Crystal & Space group & Case & Method & Remark & Result \\
\hline
bilayer α-In$_{2}$Se$_{3}$ with AbBcA BaCcB stacking (tetrahedral sides facing away from each other) & - & at +2% biaxial strain, sites lettered from the bottom, anions in capitals & r2SCAN+rVV10 & not checked against measurements & valence band maximum with respect to the top-side vacuum level, at 0.42 of the Γ→K distance -5.323 eV; wavefunction weight on layer 1 from the bottom at the valence band edge E$_{v}$ 51 %; wavefunction weight on layer 2 from the bottom at the valence band edge E$_{v}$ 49 %; CBM at Γ vs. vacuum (top surface) -4.502 eV; layer 1 contribution to the CBM (layers counted from the bottom) 49 %; layer 2 contribution to the CBM (layers counted from the bottom) 51 % \\
[ZrF$_{3}$(OH)(H$_{2}$O)$_{4}$](aq) & - & dodecahedral, singlet & ωB97M-V/SMD//B3LYP-D4 with no outer waters & - & HOMO energy level (E$_{HOMO}$) -10.842 eV; lowest unoccupied MO energy (orbital may be spatially diffuse) 0.580 eV; solvation energy from a continuum solvent model -163.5 kJ mol⁻¹; electric dipole moment 3.78 D \\
InGaZnO$_{4}$ (amorphous, low density, 5.53 g/cm³) & - & O atom (neighbours Ga at 1.94 Å (which has 5 O), Zn at 2.02 Å (4 O), In at 2.11 Å (5 O), Zn at 2.27 Å (5 O)), defect-free, quenched sample 4, 1 eV broadening, energy scale calibrated to ZnO's measured peak & r2SCAN with a full core hole & not checked against measurements; a learned potential made the glass & O K-edge XANES peak height (absolute cross section, peak 1 of 3) 0.86 Mb; O K-edge absorption cross section at the 2nd of 3 peaks 0.94 Mb; O K-edge XANES peak cross-section (peak 3 of 3) 0.48 Mb \\
gas-phase reaction TaMeCl4 → TaMeCl3 + Cl & - & - & a collision-limit estimate on ωB97M(2)//PBE0-D3(BJ) & not checked against measurements & maximum possible log10 k∞ at 200 °C, k∞ in s⁻¹ -23.7; maximum possible log10 k∞ at 300 °C, k∞ in s⁻¹ -16.5; maximum possible log10 k∞ at 400 °C, k∞ in s⁻¹ -11.5 \\
acetylacetone (Hacac) adsorbed on the Cu(111) surface & - & Hacac: acetylacetone (enol) & RPBE//rev-vdW-DF2 & the same calculation in rev-vdW-DF2 missed its lab check & ΔE$_{ads}$ (negative for stable adsorption) 0.42 eV; reaction energy to form it from the gases CH$_{4}$, H$_{2}$O and H$_{2}$ 6.54 eV \\
O solute at the Ir(111)∥bcc-Ta(110) CSL interface & - & most stable interstitial site, one solute atom per 0.77 nm², matched at 6:5 surface cells, rotated by 19.5°, Ta strained by 0.8% and -1.3% & r2SCAN meta-GGA & not checked against measurements; an idealized interface, with no sites tried inside the Ta & energy of the segregated solute minus that of the solute on a substitutional site in bulk Ir -5.54 eV \\
diamond-cubic Ge & Fd-3m & interstitial C, net spin 0 μB at charge 0 and 1 μB at charge -1 & HISS & the spin is unsure; a lower electronic state was found; one vibration describes it poorly; such values missed their lab check & dimensionless Huang–Rhys coupling constant S for the defect relaxing in charge state 0 from its charge -1 geometry 66; effective vibrational energy ħΩ of the charge 0 state along the 0/-1 configuration coordinate 16 meV; dimensionless Huang–Rhys coupling constant S for the defect relaxing in charge state -1 from its charge 0 geometry 9.4; effective vibrational energy ħΩ of the charge -1 state along the 0/-1 configuration coordinate 23 meV \\
AlMe2(OiPr) adsorbed on Si(100)-(2×1), with one OH and one H on each dimer, and every OH on the same side of the row & - & coverage 0.85 per nm², intact & rev-vdW-DF2//r2SCAN+rVV10 & not checked against measurements; counts from the monomer, though the vapour can be largely dimers & binding energy to the surface (negative if bound) -1.56 eV \\
gas-phase electron-impact dissociative ionization TaH$_{2}$F$_{2}$ + e⁻ → F⁺ + TaH$_{2}$F + 2e⁻ & - & - & ωB97M-V//ωB97X-D3(BJ) & not checked against measurements & thermochemical threshold E$_{th}$(0 K) 24.10 eV \\
clean (111) surface of iridium & - & C atom (bonded to O, and to Ir of the surface) of intact adsorbed CO, coverage 0.98 per nm² & RPBE ΔSCF on r2SCAN+rVV10 geometries & - & C 1s BE (vs. E$_{F}$, one-point calibration to experiment) 285.94 eV \\
3C-SiC & F-43m & Rh on Si's site, charge +1, no free-carrier scattering, 1e20 defects/cm³ & HSE06 (partly with r2SCAN force constants) + T-matrix and Boltzmann transport & the same calculation in r2SCAN missed its lab check on dopants that give free carriers; the defect's scattering is probably a little low; may not be converged in the phonon mesh; from a small supercell, whose images affect the defect strongly & lattice thermal conductivity at room temperature with defect scattering from force-constant changes only 378 W/mK \\
H abstraction from SiH$_{3}$OC(CH$_{3}$)(CHC(CH$_{3}$)(O))* by the Ru/Si-terminated CsCl-type RuSi(110) surface to give SiH$_{2}$OC(CH$_{3}$)(CHC(CH$_{3}$)(O))* and H* & - & - & rev-vdW-DF2 & this method missed its lab check; it probably has a faster way to split & E$_{TS}$ − E(gas-phase reactant) -1.93 eV \\
CH$_{2}$CCH$_{2}$ adspecies on the Al termination of CuAl$_{2}$(001) (theta phase) & - & - & detailed balance with unit sticking on r2SCAN+rVV10//rev-vdW-DF2 & the same calculation in rev-vdW-DF2 missed its lab check on binding energies & log10 of the desorption rate constant in s⁻¹ at 200 °C -7.5; log10 of the desorption rate constant in s⁻¹ at 300 °C -3.1; log10 of the desorption rate constant in s⁻¹ at 400 °C 0.0 \\
non-crystalline Ga-Zn oxide of metal composition Ga:Zn = 5:1 & - & O atom (bonded to 3 Ga; to 3 Ga and 1 Zn without the defect; 2.75 Å from the defect) at an O vacancy holding one H (charge -1; as H on metal; the missing O was bonded to 3 Ga; nearest metals Ga at 1.6 Å, Ga at 1.8 Å, Ga at 2.1 Å, Ga at 3.4 Å and Ga at 3.4 Å) & HSE06 on r2SCAN geometries & such values missed their lab check; a learned potential made the glass; metals trap two of the electrons, and in HSE06 such forms are almost never as stable as charge +1 & electric quadrupole coupling constant C_Q of the O-17 nucleus 3.53 MHz \\
Cu2 O1 & No. 224 & W-for-Cu substitution & r2SCAN meta-GGA & - & d$_{NN}$(W–O) at q = +1 1.76 Å; W displacement from the ideal lattice site, charge state +1 0.34 Å; d$_{NN}$(W–O) at q = 0 1.77 Å; W displacement from the ideal lattice site, charge state 0 0.50 Å; d$_{NN}$(W–O) at q = -1 1.75 Å; W displacement from the ideal lattice site, charge state -1 0.48 Å \\
gas-phase reaction Co(hfac)2 → Co(hfac) + hfac & - & hfac: hexafluoroacetylacetonato & r2SCAN-D4//PBE0-D3(BJ) & not checked against measurements & bond dissociation enthalpy at 298 K 441.9 kJ mol⁻¹ \\
bare Ru(0001) slab & - & one impact of a neutral 25 eV F atom, incident along the normal, aimed at a point 0.1 Å from the highest Ru atom, on a line that passes 0.10 Å from Ru at the top and 1.48 Å from Ru 2.0 Å below the top, slab at 0 K, at the moment of the greatest force on the projectile & r2SCAN molecular dynamics & one trajectory, not a mean & force on the incident particle 123.4 eV/Å; distance from the impinging particle to its closest ruthenium neighbor 1.17 Å; instantaneous penetration depth of the projectile from the topmost host atom (negative above it) -1.14 Å; E$_{kin}$ of the projectile 1.35 eV \\
dissociative electron attachment to gas-phase IrCl(PF$_{3}$) forming PF$_{3}$⁻ and IrCl & - & - & B2GP-PLYP-D3(BJ)//ωB97X-D3(BJ) & not checked against measurements & thermochemical threshold E$_{th}$(0 K) 2.88 eV \\
sinoite (Si$_{2}$N$_{2}$O) & - & Fe-for-Si substitution, in its lowest form at each charge & HSE06 hybrid DFT & not checked against measurements & (0/1−) CTL above the VBM 1.09 eV; pressure coefficient of ε(0/-1) − E$_{V}$ 41 meV/GPa; pressure coefficient of the (0/-1) transition level relative to the conduction band, as depth below the CBM 17 meV/GPa \\
gaseous Al(NCO) & - & name: (isocyanato)aluminium & binary-encounter-Bethe (BEB) theory on Hartree-Fock orbitals with an ωB97M-V threshold & not checked against measurements & total electron-impact ionization cross section at the peak 7.19 Å²; E(σ$_{max}$) for electron-impact ionization 72 eV \\
(110) facet of RhAl, Al/Rh-terminated, with adsorbed NH & - & 1.01 nm² cell & r2SCAN+rVV10//rev-vdW-DF2 & not checked against measurements; the surface itself rearranges & average formation energy per adsorbate at a coverage of 8.9 nm⁻², relative to gas-phase NH$_{3}$ and H$_{2}$ -0.08 eV; average formation energy per adsorbate at a coverage of 9.9 nm⁻², relative to gas-phase NH$_{3}$ and H$_{2}$ -0.03 eV; average formation energy per adsorbate at a coverage of 11.9 nm⁻², relative to gas-phase NH$_{3}$ and H$_{2}$ 0.17 eV; average formation energy per adsorbate at a coverage of 12.9 nm⁻², relative to gas-phase NH$_{3}$ and H$_{2}$ 0.32 eV \\
polar orthorhombic (space group No. 29) HfO$_{2}$ co-substituted with Al (12.5% of cation sites) and Ge (6.25% of cation sites) plus compensating O-site vacancies (3.12% of O sites) & - & stress-free, one quasi-random Hf26Al4Ge2O62 cell & r2SCAN+rVV10 & the polar phase is strongly distorted & effective coordination number around Al 5.3; mean bond length at Al sites 1.919 Å; effective coordination number around Hf 6.3; mean bond length at Hf sites 2.111 Å; effective coordination number around Ge 4.4; mean bond length at Ge sites 1.816 Å \\
gas-phase dissociative ionization e⁻ + SnCl(OEt) → Sn(OEt) + Cl⁺ + 2 e⁻ & - & - & CCSD(T)//ωB97X-D3(BJ) & not checked against measurements & thermochemical threshold E$_{th}$(0 K) 17.06 eV \\
amorphous In-Ga oxide (In:Ga = 1:2) & - & Ga atom (bonded to 4 O; 3.84 Å from the defect) at an O vacancy (charge +2; the missing O was bonded to 1 In and 2 Ga; nearest metals Ga at 2.1 Å, In at 2.1 Å, Ga at 2.2 Å, Ga at 2.6 Å and Ga at 3.4 Å) & r2SCAN meta-GGA & such values missed their lab check; a learned potential made the glass; includes a lasting rearrangement of the glass & ⁷¹Ga C_Q 21.3 MHz; EFG asymmetry parameter η 0.52 \\
non-crystalline In-Zn oxide of metal composition In:Zn = 1:3 & - & In atom (bonded to 5 O; 3.58 Å from the defect) at an O vacancy holding one H (charge -1; as H on metal; the missing O was bonded to 1 In and 3 Zn; nearest metals Zn at 1.5 Å, Zn at 1.7 Å, Zn at 1.8 Å, Zn at 2.6 Å and Zn at 2.9 Å) & HSE06 on r2SCAN geometries & such values missed their lab check, which had only other elements; a learned potential made the glass; metals trap two of the electrons, and in HSE06 such forms are almost never as stable as charge +1 & QCC C_Q for In-115 -125 MHz \\
elementary step HCHO* → CH$_{2}$* + O* on the Si-terminated (011) surface of PtSi (axes b < a < c) & - & - & rev-vdW-DF2 & not checked against measurements; the surface itself rearranges & reaction energy with each species adsorbed separately 0.21 eV \\
an adatom of F on free-standing monolayer 1T-HfSe2 & - & - & r2SCAN+rVV10 + SOC & a shallow level, mostly set by the cell's size; depends on the cell's size; such values missed their lab check & (0/1−) CTL above the VBM 0.18 eV; (0/1−) CTL below the CBM 0.61 eV; (0/-1) charge transition level relative to the vacuum level -5.54 eV \\
the reaction Al(CH3CH(CH2)CH3)F* → Al(CH3CH(CH2)CH3)* + F* on Al/Co-terminated CoAl(110) & - & - & optB88-vdW//rev-vdW-DF2 & the same calculation in rev-vdW-DF2 missed its lab check & activation energy from the adsorbed reactant 0.62 eV \\
gas-phase dissociative ionization e⁻ + ZnH(OEt) → ZnH⁺ + OEt + 2 e⁻ & - & - & PBE0-D3(BJ)//ωB97X-D3(BJ) & not checked against measurements; a structure keeps a stray imaginary mode & thermochemical threshold E$_{th}$(0 K) 11.40 eV \\
non-crystalline In-Ga oxide of metal composition In:Ga = 3:1 & - & O atom (bonded to 1 In and 2 Ga; 3.44 Å from the defect) at an O vacancy holding one H (charge -1; as H on metal; the missing O was bonded to 1 In and 2 Ga; nearest metals Ga at 1.7 Å, Ga at 1.9 Å, In at 2.0 Å, In at 3.2 Å and Ga at 3.2 Å) & HSE06 on r2SCAN geometries & such values missed their lab check; a learned potential made the glass; it may ionize in a larger cell; metals trap two of the electrons, and in HSE06 such forms are almost never as stable as charge +1 & electric quadrupole coupling constant C_Q of the O-17 nucleus 6.22 MHz \\
gallium-doped tetragonal Hf$_{0.5}$Zr$_{0.5}$O$_{2}$ (space group P42/nmc) with Ga on 12.5% of its cation sites and compensating vacancies on 3.12% of its O sites & - & stress-free, one quasi-random Hf14Zr14Ga4O62 cell & r2SCAN+rVV10 & this method missed its lab check; the tetragonal cell is distorted, and is tetragonal only on average & energy relative to the polar o-phase (Pca2_1) -34.7 meV per formula unit \\
densified amorphous SiO2 & - & one Kr atom, at one cell's lowest site, centred 2.77 Å from the nearest atom of the undisturbed glass, closest contact Kr to O 2.93 Å & PBE0-D3(BJ) on r2SCAN+rVV10 geometries & not checked against measurements; the glass is a bond-switching model & solution energy E$_{sol}$ (gas-phase reference, negative = bound) 0.32 eV \\